DFT results

| Formula | Space group | System | Method | Remark | Result |
|---|---|---|---|---|---|
| reaction chain-C6* → CCCCC* + C* on Al-terminated θ-CuAl2(001) | - | chain-C6: a chain of bare carbon atoms | harmonic transition-state theory on r²SCAN+rVV10//rev-vdW-DF2 | the same calculation in rev-vdW-DF2 missed its lab check on barriers; the surface itself rearranges | lg(k<sub>fwd</sub>/s⁻¹) at 200 °C -3.8; lg(k<sub>fwd</sub>/s⁻¹) at 300 °C -0.9; lg(k<sub>fwd</sub>/s⁻¹) at 400 °C 1.2; base-10 logarithm of the per-site reverse rate constant in s⁻¹ at 300 °C and unit coverages -1.2 |
| gas-phase electron-impact dissociative ionization FeI<sub>2</sub>(CO)<sub>4</sub> + e⁻ → CO⁺ + FeI<sub>2</sub>(CO)<sub>3</sub> + 2e⁻ | - | - | B2GP-PLYP-D3(BJ)//ωB97X-D3(BJ) | not checked against measurements; a ground state's spin is unsure | thermochemical reaction threshold ΔE(0 K) 15.59 eV |
| the reaction MoOCl4(g) + 4/3 Al(CH3)3(g) → Mo(s) + 4/3 AlCl3(g) + CO(g) + 3/2 H2(g) + 3 CH3(g) | - | - | optB88-vdW//rev-vdW-DF2 | this method missed its lab check, putting depositions too far uphill | ΔE<sub>elec</sub> of reaction 4.21 eV; ΔG at 200 °C with each gas at 1 bar 0.87 eV; ΔG at 300 °C with each gas at 1 bar 0.29 eV; ΔG at 400 °C with each gas at 1 bar -0.29 eV |
| polar orthorhombic (Pca21) Hf0.5Zr0.5O2 with Be on 3.12% of the cation sites and compensating vacancies on 1.56% of the O sites | - | (001) film at -2% biaxial strain, one quasi-random Zr16Hf15BeO63 cell, single domain, axis 1 the long one and 3 along the polarization as counted from fluorite | GGA-PBEsol | not checked against measurements; functionals disagree widely | effective piezoelectric coefficient d<sub>33</sub>,f of a clamped film along the film normal -2.49 pm/V |
| m-HfO<sub>2</sub> (-111) slab in vacuum (P21/c, 6 cation layers) | - | 1 Hf of the outermost cation layer replaced by Be, with 1 O vacancy, per 44 Å² cell, no adsorbates | r²SCAN+rVV10 | not checked against measurements; the k-mesh can miss a band edge | ionisation energy at the face closer to the dopants 7.07 eV; ionization potential on the side away from the dopants 6.75 eV; depth of the conduction band minimum below the vacuum level of the face near the dopants 2.97 eV; far-side electron affinity 2.65 eV; computed electronic band gap (counting any surface states) 4.10 eV |
| Al adatom on Al(100) | - | - | transition-state theory on RPBE with r²SCAN+rVV10's prefactor | the same calculation in r2SCAN+rVV10 missed its lab check on barriers; the prefactor is assumed, and may be tenfold off | exchange rate per path with a surface atom at 25 °C 1.1e+11 s⁻¹; exchange rate per path with a surface atom at 100 °C 2.6e+11 s⁻¹ |
| gas-phase DEA reaction NiF(OH) + e⁻ → Ni(OH) + F⁻ | - | - | PBE0-D3(BJ)//ωB97X-D3(BJ) | not checked against measurements | thermochemical reaction threshold ΔE(0 K) 1.84 eV |
| HfO<sub>2</sub> (polar orthorhombic Pca2₁) doped with Nd on 6.25% of the cation sublattice and charge-balanced by vacancies on 1.56% of O sites | - | (111) film with ε<sub>xx</sub> = ε<sub>yy</sub> = 0% in the film plane, one quasirandom Hf<sub>30</sub>Nd<sub>2</sub>O<sub>63</sub> supercell, monodomain, index 1 for the long axis, index 3 for the polarization direction relative to fluorite | r²SCAN | not checked against measurements | effective piezoelectric coefficient d<sub>33</sub>,f of a clamped film along the film normal -2.90 pm/V |
| wurtzite ZnO with Mg on 16.7% of the cation sites | - | (0001) film at 0% biaxial strain, one quasi-random Zn40Mg8O48 cell, lowest unconstrained path found for polarization reversal in 48 formula units | HSE06 on r²SCAN+rVV10 geometries | - | computed electronic band gap (at the transition state) 2.97 eV |
| neutral loss of NH<sub>2</sub> on electron ionization of gaseous TiF(NH<sub>2</sub>) (products: TiF⁺ + NH<sub>2</sub> + 2 e⁻) | - | - | r²SCAN-D4//ωB97X-D3(BJ) | not checked against measurements | thermochemical reaction threshold ΔE(0 K) 11.08 eV |
| fluorine adatom on the clean InAs (110) surface | - | 0.64 adsorbates per nm² | r²SCAN+rVV10 | this method missed its lab check; a self-trapped state could be lower; the gap nearly closes, so it's sensitive to the cell and method | adsorption energy (negative if bound) -3.54 eV; E<sub>ads</sub> (vs. ½ F<sub>2</sub>) -2.67 eV |
| amorphous Ga-Zn-O with Ga:Zn = 5:1 | - | Ga atom (neighbours O at 1.89, 1.91, 1.92, 1.93 and 2.13 Å; nearest metal Zn at 2.78 Å; 4.65 Å from the defect) at an O vacancy (charge +1; the missing O was bonded to 3 Ga; nearest metals Ga at 1.8 Å, Ga at 2.0 Å, Ga at 2.3 Å, Ga at 3.2 Å and Ga at 3.7 Å) | r²SCAN | a learned potential made the glass; this form is never the stable one in HSE06 | s-projected atomic spin population (PAW sphere) 0.003 electrons; l = 1 projected spin population in the atom's PAW augmentation sphere 0.003 electrons; net spin of d character in the atom's projector augmented-wave sphere 0.001 electrons |
| monoclinic HfO2 | P21/c | Au on Hf's site, charge -3 | r²SCAN | - | Q_Hf (Bader, single atom at r = 3.8 Å from the defect centre) 2.65 e; Q_O (Bader, single atom at r = 3.8 Å from the defect centre) -1.26 e; Q_O (Bader, single atom at r = 3.9 Å from the defect centre) -1.36 e; Q_Hf (Bader, single atom at r = 3.9 Å from the defect centre) 2.65 e |
| formation of SiF<sub>3</sub>* and an adsorbed hydrogen atom from SiHF<sub>3</sub>* on silicon-terminated C49-type TiSi<sub>2</sub>(021) (Miller indices for a < c < b) | - | - | harmonic transition-state theory on optB88-vdW//rev-vdW-DF2 | the same calculation in rev-vdW-DF2 missed its lab check on barriers; the saddle is mainly another motion than the bond's breaking | lg(k<sub>fwd</sub>/s⁻¹) at 200 °C 9.0; lg(k<sub>fwd</sub>/s⁻¹) at 300 °C 9.4; lg(k<sub>fwd</sub>/s⁻¹) at 400 °C 9.7; base-10 logarithm of the per-site reverse rate constant in s⁻¹ at 300 °C and unit coverages 3.9; common logarithm of the reaction probability per molecule striking the surface from the gas at 300 °C -3.6 |
| HF<sub>2</sub>⁻ attack on a WO<sub>2</sub>(OH)-OWO<sub>2</sub>OH cluster representing WO<sub>3</sub> with W–O bond rupture in aqueous medium | - | 1 M etchant, 3 extra explicit solvent waters, competing path to the lowest found, bond from metal to incoming group forms first | r²SCAN-D4/SMD//B3LYP-D4 | this method missed its lab check; the metal has fewer neighbors than in many solids, so may react far more easily than its film; the metal may hold too few waters; ωB97M-V's barriers on metals are below measured ones; forms with a further bridge, which can be much lower, were left out | Gibbs free energy barrier at 25 °C (largest rise from the reactants or any preceding minimum) 42.6 kJ/mol |
| solid Mo(C11H19N2)O2Cl (C11H19N2 has SMILES CC(C)(C)c1cc(C(C)(C)C)[n-]n1) | - | molecular crystal, space group Cc, 4 formula units per primitive cell | r²SCAN+rVV10//rev-vdW-DF2 | the same calculation in rev-vdW-DF2 missed its lab check on differences between like compounds | electronic sublimation energy (no vibrational corrections) 120.2 kJ/mol; sublimation enthalpy at 298 K, estimated as the static lattice energy magnitude minus 2RT 115.2 kJ/mol |
| Si<sub>2</sub>N<sub>2</sub>O | Cmc2<sub>1</sub> | Sb-for-Si substitution, charge 0, spin 1/2, about C1 symmetry, nucleus: Si with 1 O at 1.63 Å and 3 N at 1.69 to 1.72 Å, 3.07 Å from the atom with the most spin | HSE | the isotropic part lacks core polarization | ²⁹Si A-tensor principal component of least magnitude 6.68 MHz; ²⁹Si hyperfine parameter A<sub>2</sub> (principal values ordered by magnitude) 8.76 MHz; largest-magnitude principal value of the ²⁹Si hyperfine tensor 9.48 MHz |
| bare W(110) surface | - | reaction MoO2Cl2 → MoO2Cl* + Cl* at a full inhibitor layer of dichlorodimethylsilane (bound by SiMe2Cl2 → SiC2H6* + 2 Cl*; 2.0 per nm²), cell footprint 1.48 nm², gas pressure set to 10 Pa | transition-state theory on optB88-vdW//r²SCAN+rVV10 | not checked against measurements; the inhibitors move aside, over an unknown barrier; with estimated vibrations | Arrhenius parameter E<sub>a</sub> for the rate constant from the adsorbed state at 400 °C 0.12 eV; log10 of the first-order rate constant for reaction of the adsorbed species, in s⁻¹, at 400 °C 12.3; log10 of the back-reaction rate constant in s⁻¹ at 400 °C 8.0; log10 of the reaction probability per surface collision at 400 °C 0.0 |
| SiCl on the (211) surface of rhodium | - | - | r²SCAN+rVV10//rev-vdW-DF2 | the same calculation in rev-vdW-DF2 missed its lab check; the slab's lower magnetic state isn't used | formation energy E<sub>f</sub> with respect to gaseous SiH<sub>4</sub>, HCl and H<sub>2</sub> -3.98 eV |
| SiO<sub>2</sub>(101) (α-cristobalite, 4.9 single SiOH/nm²) | - | reaction O-H* + MoO2Cl2 → O-MoO2Cl* + HCl at a full inhibitor layer of (dimethylamino)trimethylsilane (bound by SiMe3(NMe2) + H* → SiC3H9* + C2H7N; 2.5 per nm²), cell footprint 1.63 nm², gas pressure set to 10 Pa | transition-state theory on ωB97M-V//r²SCAN+rVV10 | not checked against measurements; with estimated vibrations | Arrhenius parameter E<sub>a</sub> for the rate constant from the adsorbed state at 400 °C 0.89 eV; log10 of the first-order rate constant for reaction of the adsorbed species, in s⁻¹, at 400 °C 3.9; log10 of the back-reaction rate constant in s⁻¹ at 400 °C 8.4; log10 of the reaction probability per surface collision at 400 °C -10.5 |
| aqueous half-reaction [Fe(C2H3N3)(H2O)5]³⁺ + e⁻ ⇌ [Fe(C2H3N3)(H2O)5]²⁺ | - | ligand, in any protonation state: 1,2,4-triazole | r²SCAN-D4/SMD//B3LYP-D4 with no outer waters and a literature proton hydration energy | the same calculation in ωB97M-V/SMD missed its lab check; the method's mean absolute error on like measurements is 0.26 V | standard half-cell reduction potential versus SHE 1.19 V |
| amorphous Ga-Zn-O with Ga:Zn = 1:2 | - | H on metal at an O vacancy holding one H (charge +1) | LAK on r²SCAN geometries | such values missed their lab check, which had only other elements; a learned potential made the glass; some sites include a lasting rearrangement of the glass | mean magnitude of the ²H quadrupolar coupling constant C_Q over 5 sites 0.072 MHz; ²H nuclear quadrupole coupling constant C_Q (absolute value, minimum over 5 sites) 0.058 MHz; upper end of the range of ²H C_Q magnitudes at 5 sites 0.087 MHz; 1σ spread in the magnitude of C_Q(²H) across 5 sites 0.013 MHz |
| a-InGaZnO<sub>4</sub> obtained at a quenching rate of 3 K ps⁻¹ | - | O atom (neighbours Ga at 1.95 Å (which has 4 O), Ga at 2.00 Å (4 O), In at 2.07 Å (4 O), Zn at 2.11 Å (5 O); 2.44 Å from the defect) at an O vacancy (charge +2; the missing O was bonded to 2 In, 1 Ga and 1 Zn; nearest metals Zn at 2.0 Å, In at 2.4 Å, Ga at 2.6 Å, In at 2.8 Å and Zn at 3.2 Å) | HSE06 on r²SCAN geometries | such values missed their lab check; a learned potential made the glass | ¹⁷O quadrupolar coupling constant C_Q -3.21 MHz; η<sub>Q</sub> 0.63 |
| clean Si(001)-2×1 with −1.5% in-plane biaxial strain | - | reaction Sn (adatom) + Si (top layer) → Sn (top layer) + Si (adatom) (an adatom's exchange into the top layer), periodic surface cell, 2.29 nm² | RPBE//r²SCAN+rVV10 | not checked against measurements; a bare dimer is flat rather than buckled in some state; a spin crossing wasn't calculated; its electronic state is in doubt | E<sub>a</sub> (relative to an intermediate) 1.08 eV; reverse activation energy 0.94 eV; E<sub>a</sub>,overall (largest energy increase from any state to a later one) 1.23 eV |
| N_O at the 180° domain wall on (010) in polar orthorhombic Hf<sub>0.5</sub>Zr<sub>0.5</sub>O<sub>2</sub> (space group Pca2_1) | - | with the tetragonal pattern reversed and the polar layers in register, which is locally Pbca, cations ordered in planes that alternate along c, charge -1, defect at (0.25, 0.75, 0.25) of the non-polar parent's cell, 3-fold O site, one defect per 53 Å² of wall | r²SCAN on r²SCAN+rVV10 geometries | not checked against measurements; uncorrected for its images' field, which can attract the wall | binding energy of the defect to the domain wall, positive for attraction 0.050 eV; defect energy offset between the two domains, magnitude 0.000 eV |
| AlCl3 adsorbed on bare tetragonal SrTiO3(001), SrO-ended | - | coverage 0.83 per nm², intact | RPBE-D3//r²SCAN+rVV10 | not checked against measurements; the real surface's reconstruction is left out | E<sub>ads</sub> (vs. ½ Al<sub>2</sub>Cl<sub>6</sub>) -3.60 eV |
| two-atom system of uncharged Ta and Re in free space | - | energies in the center-of-mass system, collision at zero impact parameter, lowest state found | scalar-relativistic ωB97M-V | not checked against measurements | minimum approach distance at an energy of 300 eV 0.976 angstrom; minimum approach distance at an energy of 1000 eV 0.756 angstrom; minimum approach distance at an energy of 3000 eV 0.577 angstrom |
| interstitial O in a stack of amorphous HfO<sub>2</sub> between W(110) electrodes with 6.2 more O per nm² | - | distance to the outermost electrode plane 1.4 Å, interface 2, sheet density 8.8×10¹³ cm⁻² | LAK | one site in one model | Bader electron transfer from the defect to the electrode -1.06; Bader charge of the O atom -1.32 e |
| gas-phase dissociative ionization e⁻ + GeF4(PMe3) → GeF4⁺ + PMe3 + 2 e⁻ | - | - | B2GP-PLYP-D3(BJ)//ωB97X-D3(BJ) | not checked against measurements | thermochemical reaction threshold ΔE(0 K) 15.81 eV |
| Au_6 on clean W-terminated WC(0001) | - | adsorbed without reacting with the surface | GGA-PBEsol | the same calculation in r2SCAN+rVV10 missed its lab check; a larger cell may hold a lower, longer shape | energy of the heaped or upright form less the flat-lying form 0.76 eV |
| ZrHfO<sub>4</sub> | Pc | Al–H complex (Al<sub>Zr</sub>–H<sub>i</sub>), atomically ordered alloy, global-minimum geometry for each charge state q | DD-r²SCAN | not checked against measurements | ε(0/2−) − E<sub>v</sub> 4.79 eV; linear pressure coefficient of ε(0/-2) − E<sub>VBM</sub> 8 meV/GPa; pressure coefficient of the depth of the (0/-2) charge transition level below the conduction band edge 6 meV/GPa |
| surface-bound SiHCH<sub>3</sub> on silicon-terminated TaSi<sub>2</sub>(10-12) | - | - | rev-vdW-DF2 | the surface itself rearranges | shortest adsorbate-surface Si-Si bond length 2.43 angstrom; shortest adsorbate-to-substrate Si–Ta bond distance 2.60 angstrom; shortest adsorbate-to-substrate H–Ta bond distance 1.96 angstrom; d_C–H of the adsorbed species 1.10 angstrom; d_C–Si of the adsorbed species 1.88 angstrom; d_Si–H of the adsorbed species 1.62 angstrom |